DFT results

## m-HfO2, (S(O) + Ti(Hf)) complex, charge -1, spin 1/2, on the O site with 3 Hf at a mean 2.08 Å, about C1 symmetry, nucleus: O with 1 Ti at 2.12 Å and 3 Hf at 2.14 to 2.25 Å, 2.12 Å from the atom with the most spin
r2SCAN on HSE06 geometries results
remark: in a test radical the isotropic part was over 25% off the all-electron value
isotropic ¹⁷O hyperfine coupling a: -0.63 MHz
axial ¹⁷O hyperfine coupling b (A∥ = a + 2b): -2.02 MHz

## alpha-Al2O3, (C(O) + Si(Al)) complex, charge +2, spin 1/2, about C1 symmetry, nucleus: O with 1 Si at 1.78 Å and 3 Al at 1.86 to 2.13 Å, 2.63 Å from the atom with the most spin
PBEsol on HSE06 geometries results
isotropic ¹⁷O hyperfine coupling a: -8.60 MHz
axial ¹⁷O hyperfine coupling b (A∥ = a + 2b): -5.12 MHz
net spin on the atom (in its Voronoi cell): 0.031 electrons

## rutile GeO2 (P42/mnm), Ru on Ge's site, charge 0, spin 1, about D2h symmetry, nucleus: O with 3 Ge at 1.88 to 1.91 Å, 3.93 Å from the atom with the most spin, mean of 8 alike
HSE06 results
isotropic ¹⁷O hyperfine coupling a: -0.89 MHz
axial ¹⁷O hyperfine coupling b (A∥ = a + 2b): -0.39 MHz
quadrupole coupling eQVzz/h of ¹⁷O: 8.00 MHz
field-gradient asymmetry η: 0.09
net spin on the atom (in its Voronoi cell): 0.003 electrons
net p spin on the atom (in its PAW sphere): 0.002 electrons

## HfZrO4 (Pc), W on Hf's site next to interstitial H, polar orthorhombic phase, Hf and Zr in alternate (001) planes, charge +1, spin 1, about C1 symmetry, nucleus: O with 1 W at 2.07 Å, 2 Zr at 2.15 to 2.28 Å and 1 Hf at 2.23 Å, 2.07 Å from the atom with the most spin
HSE06 results
isotropic ¹⁷O hyperfine coupling a: 1.03 MHz
axial ¹⁷O hyperfine coupling b (A∥ = a + 2b): 2.30 MHz
net spin on the atom (in its Voronoi cell): 0.068 electrons
net p spin on the atom (in its PAW sphere): 0.019 electrons

## monoclinic ZrO2 (P21/c), Au on Zr's site, charge +2, spin 1/2, about C1 symmetry, nucleus: O with 3 Zr at 2.17 to 2.24 Å, with the most spin
DD-PBE0 on HSE06 geometries results
isotropic ¹⁷O hyperfine coupling a: -44.1 MHz
axial ¹⁷O hyperfine coupling b (A∥ = a + 2b): -119 MHz
quadrupole coupling eQVzz/h of ¹⁷O: -13.0 MHz
net spin on the atom (in its Voronoi cell): 0.780 electrons

## quartz (O2Si) (P3221), Pb(Si), charge -1, spin 1/2, about C1 symmetry, nucleus: O with 1 Si at 1.59 Å and 1 Pb at 2.18 Å, 2.18 Å from the atom with the most spin
PBEsol on HSE06 geometries results
isotropic ¹⁷O hyperfine coupling a: -93.6 MHz
axial ¹⁷O hyperfine coupling b (A∥ = a + 2b): -38.2 MHz
quadrupole coupling eQVzz/h of ¹⁷O: 4.18 MHz
net spin on the atom (in its Voronoi cell): 0.240 electrons

## HfO4Si (I41/amd), (Si(Hf) + Si(Hf)) complex, charge +1, spin 1/2, about C1 symmetry, nucleus: O with 1 Si at 1.70 Å and 1 Hf at 2.35 Å, with the most spin
HSE06 results
isotropic ¹⁷O hyperfine coupling a: -41.0 MHz
axial ¹⁷O hyperfine coupling b (A∥ = a + 2b): -131 MHz
quadrupole coupling eQVzz/h of ¹⁷O: -14.8 MHz
field-gradient asymmetry η: 0.35
net spin on the atom (in its Voronoi cell): 0.886 electrons
net s spin on the atom (in its PAW sphere): 0.012 electrons